Calculated properties

Task: estimate the transition-state theory on RPBE//r²SCAN+rVV10 result for the etch step (*O)3Si(NH2) + H2O(g) → (*O)2Si(NH2)(OH) + *OH (H2O breaking the Si-O back bond) on α-cristobalite SiO2(101) surface with 4.9 NH2 groups per nm² (1.63 nm² cell) (remark: r2SCAN+rVV10 missed its lab check on barriers; the surface is metastable, as it has a lower form).
Answer: log10 of the rate of crossing the barrier in s⁻¹ (from the gas at 1 Torr, per free site, 25 °C) -25.5, log10 of the rate of crossing the barrier in s⁻¹ (from the gas at 1 Torr, per free site, 250 °C) -13.8 and log10 of the rate of crossing the barrier in s⁻¹ (from the gas at 1 Torr, per free site, 600 °C) -7.5

Q: What does transition-state theory on HSE06-D3(BJ)//r²SCAN+rVV10 give for the etch step (*N)2(*NH)SiH + H2O(g) → (*N)(*NH)SiH(OH) + *NH (H2O breaking the Si-N back bond (to *N)) on β-Si3N4(0001) with 6.0 Si-H and 6.0 NH per nm² (1.50 nm² cell) (remark: r2SCAN+rVV10 missed its lab check on barriers)?
A: The log10 of the rate of crossing the barrier in s⁻¹ (from the gas at 1 Torr, per free site, 25 °C) is -16.9, the log10 of the rate of crossing the barrier in s⁻¹ (from the gas at 1 Torr, per free site, 250 °C) is -8.9, the log10 of the rate of crossing the barrier in s⁻¹ (from the gas at 1 Torr, per free site, 600 °C) is -4.5, the log10 of the rate constant of crossing the barrier in s⁻¹ (from the adsorbed state, 25 °C) is -12.2, the log10 of the rate constant of crossing the barrier in s⁻¹ (from the adsorbed state, 250 °C) is -2.0 and the log10 of the rate constant of crossing the barrier in s⁻¹ (from the adsorbed state, 600 °C) is 3.5.

Task: estimate the transition-state theory on r²SCAN+rVV10 result for the etch step Cl2(g) → Cl (on a further Si) + Cl (on the site's neighbour Si), with the surface's Si-Si parted, and Si-H formed (the first reaction of Cl2 near the Si-Si back bond of (*GeH)(*Si)2SiH) on H-terminated Si0.5Ge0.5(100)-(2×1) with one H per dimer atom (near the site: one Si that starts bonded to Si at 2.35, Ge at 2.38, Ge at 2.40 and Ge at 2.41 Å, 1.22 nm² cell) (remark: this method missed its lab check on barriers; another bond may react more easily; one random arrangement of the alloy; the path was followed in a higher electronic state).
Answer: log10 of the rate of crossing the barrier in s⁻¹ (from the gas at 1 Torr, per free site, 25 °C) 4.3, log10 of the rate of crossing the barrier in s⁻¹ (from the gas at 1 Torr, per free site, 250 °C) 3.8, log10 of the rate of crossing the barrier in s⁻¹ (from the gas at 1 Torr, per free site, 600 °C) 3.6, log10 of the rate constant of crossing the barrier in s⁻¹ (from the adsorbed state, 25 °C) 9.3, log10 of the rate constant of crossing the barrier in s⁻¹ (from the adsorbed state, 250 °C) 10.8 and log10 of the rate constant of crossing the barrier in s⁻¹ (from the adsorbed state, 600 °C) 11.5

Task: estimate the transition-state theory on HSE06-D3(BJ)//r²SCAN+rVV10 result for the reaction Ge-H* + SiH2Cl2 → Ge-Cl* + SiH3Cl (ligand's swap with surface hydrogen) on Ge(100)-(2×1), with one H on each dimer atom (1.28 nm² cell) (remark: not checked against measurements).
Answer: log10 of the rate of crossing the barrier in s⁻¹ (from the gas at 1 Torr, per free site, 100 °C) -11.3, log10 of the rate of crossing the barrier in s⁻¹ (from the gas at 1 Torr, per free site, 200 °C) -8.6, log10 of the rate of crossing the barrier in s⁻¹ (from the gas at 1 Torr, per free site, 300 °C) -6.7, log10 of the rate of crossing the barrier in s⁻¹ (from the gas at 1 Torr, per free site, 400 °C) -5.4, log10 of the rate constant of crossing the barrier in s⁻¹ (from the adsorbed state, 100 °C) -5.5 and log10 of the rate constant of crossing the barrier in s⁻¹ (from the adsorbed state, 200 °C) -1.7

Task: estimate the transition-state theory on HSE06-D3(BJ)//r²SCAN+rVV10 result for the etch step (*Si)SiF3 + Cl(g) → *Si• + SiClF3(g) (Cl• breaking the last Si-Si back bond; once the site has reacted with 2 F2) on F-terminated Si(100)-(2×1), one F per dimer atom (1.18 nm² cell) (remark: this method missed its lab check on barriers; a barrierless path may exist; its electronic state is in doubt; semilocal DFT tends to lower or remove radicals' barriers; without the halogen atom's spin-orbit coupling).
Answer: log10 of the rate of crossing the barrier in s⁻¹ (from the gas at 1 Torr, per free site, 25 °C) -0.3, log10 of the rate of crossing the barrier in s⁻¹ (from the gas at 1 Torr, per free site, 250 °C) 1.6 and log10 of the rate of crossing the barrier in s⁻¹ (from the gas at 1 Torr, per free site, 600 °C) 2.8

Q: What does transition-state theory on rev-vdW-DF2//r²SCAN+rVV10 give for the reaction Si3H8(g) + H* → SiH3* + Si2H6(g) (exchange with a surface group; the two bonds swap partners) at a surface Sn atom next to Ge on H/Ge(001)-(2×1) (2.56 nm² cell) (remark: not checked against measurements)?
A: The log10 of the rate of crossing the barrier in s⁻¹ (from the gas at 1 Torr, per free site, 300 °C) is -10.2, the log10 of the rate of crossing the barrier in s⁻¹ (from the gas at 1 Torr, per free site, 400 °C) is -8.4, the log10 of the rate of crossing the barrier in s⁻¹ (from the gas at 1 Torr, per free site, 500 °C) is -7.1, the log10 of the rate constant of crossing the barrier in s⁻¹ (from the adsorbed state, 300 °C) is -1.2, the log10 of the rate constant of crossing the barrier in s⁻¹ (from the adsorbed state, 400 °C) is 0.9 and the log10 of the rate constant of crossing the barrier in s⁻¹ (from the adsorbed state, 500 °C) is 2.5.

Task: estimate the transition-state theory on RPBE//r²SCAN+rVV10 result for the ligand transfer F* + SiHCl(CH3)2 → H* + SiFCl(CH3)2, which hands H to a top Hf atom (originally bonded to 6 F) on glassy HfF4 (1.39 nm² cell) (remark: r2SCAN+rVV10 missed its lab check on barriers; one site of one small amorphous model).
Answer: log10 of the rate of crossing the barrier in s⁻¹ (from the gas at 1 Torr, per free site, 150 °C) -17.4, log10 of the rate of crossing the barrier in s⁻¹ (from the gas at 1 Torr, per free site, 250 °C) -14.2 and log10 of the rate of crossing the barrier in s⁻¹ (from the gas at 1 Torr, per free site, 350 °C) -12.0

Task: estimate the transition-state theory on r²SCAN+rVV10 result for the reaction PH3(g) → PH2* + H* (dissociative adsorption; PH2 goes to the Al atom and H to the N atom) at two bonded surface atoms (bare Al and bare N) on clean AlN(11-20) (1.07 nm² cell) (remark: this method missed its lab check on barriers).
Answer: log10 of the rate of crossing the barrier in s⁻¹ (from the gas at 1 Torr, per free site, 1100 °C) 2.6, log10 of the rate of crossing the barrier in s⁻¹ (from the gas at 1 Torr, per free site, 1350 °C) 2.8, log10 of the rate of crossing the barrier in s⁻¹ (from the gas at 1 Torr, per free site, 1600 °C) 2.9, log10 of the rate constant of crossing the barrier in s⁻¹ (from the adsorbed state, 1100 °C) 9.1, log10 of the rate constant of crossing the barrier in s⁻¹ (from the adsorbed state, 1350 °C) 9.7 and log10 of the rate constant of crossing the barrier in s⁻¹ (from the adsorbed state, 1600 °C) 10.2

Task: estimate the transition-state theory on RPBE//r²SCAN+rVV10 result for the reaction AlCH3(g) + H* → AlH(CH3)* (insertion in a surface bond) at a surface Si atom on H-covered 3C-SiC(001)-2×1 (1.52 nm² cell) (remark: not checked against measurements).
Answer: log10 of the rate of crossing the barrier in s⁻¹ (from the gas at 1 Torr, per free site, 1100 °C) -0.1, log10 of the rate of crossing the barrier in s⁻¹ (from the gas at 1 Torr, per free site, 1350 °C) 0.4 and log10 of the rate of crossing the barrier in s⁻¹ (from the gas at 1 Torr, per free site, 1600 °C) 0.8

Q: What does transition-state theory on RPBE//r²SCAN+rVV10 give for the reaction B(CH3)3(g) → B(CH3)2* + CH3* (dissociative adsorption) at two neighbouring top atoms (bare C and bare C) on otherwise H-covered diamond(111) (0.88 nm² cell) (remark: r2SCAN+rVV10 missed its lab check on barriers; a spin crossing wasn't calculated; a structure isn't fully relaxed; its electronic state is in doubt)?
A: The log10 of the rate of crossing the barrier in s⁻¹ (from the gas at 1 Torr, per free site, 700 °C) is -7.8, the log10 of the rate of crossing the barrier in s⁻¹ (from the gas at 1 Torr, per free site, 900 °C) is -6.6 and the log10 of the rate of crossing the barrier in s⁻¹ (from the gas at 1 Torr, per free site, 1100 °C) is -5.7.

Q: What does transition-state theory on HSE06-D3(BJ)//r²SCAN+rVV10 give for the reaction O-H* + Si2Cl6 → O-Si(SiCl3)Cl2* + HCl (first ligand exchange; SiCl3 = trichlorosilyl) on hydroxylated α-Al2O3(0001), with 5.1 terminal OH and 5.1 bridging OH per nm² (1.37 nm² cell) (remark: r2SCAN+rVV10 missed its lab check on barriers; a higher saddle may lie on the way)?
A: The log10 of the rate of crossing the barrier in s⁻¹ (from the gas at 1 Torr, per free site, 200 °C) is 4.0, the log10 of the rate of crossing the barrier in s⁻¹ (from the gas at 1 Torr, per free site, 300 °C) is 3.2, the log10 of the rate of crossing the barrier in s⁻¹ (from the gas at 1 Torr, per free site, 400 °C) is 2.6, the log10 of the rate constant of crossing the barrier in s⁻¹ (from the adsorbed state, 100 °C) is 9.8, the log10 of the rate constant of crossing the barrier in s⁻¹ (from the adsorbed state, 200 °C) is 10.1 and the log10 of the rate constant of crossing the barrier in s⁻¹ (from the adsorbed state, 300 °C) is 10.4.